formula	symmetry	theory	polycrystalline shear wave velocity [km s⁻¹]	Debye characteristic temperature from elastic data [K]
Cd2Hg2SSeTe2	Amm2	DFT-PBEsol	1.408	151.5
orthorhombic Sc$_{2}$HfN	Immm	DFT-PBEsol	2.382	306.6
In2PbICl5	P1	DFT-PBEsol	1.052	112.0
monoclinic BaSrMo$_{2}$O$_{8}$	Pm	DFT-PBEsol	1.868	247.5
Ag2GaBTeSe3	P1	PET-OMAD-S+D3(BJ) (machine-learned potential)	1.817	218.5
trigonal Al$_{6}$PAs$_{5}$	P3m1	DFT-PBEsol	3.344	393.2
Ga4AlAs3N2	C2	PET-OMat-S+D3(BJ) (machine-learned potential)	3.311	423.5
monoclinic Ag$_{2}$HgGeTe$_{2}$S$_{2}$	C2	MACE-MPA-0 (machine-learned potential)	1.361	149.8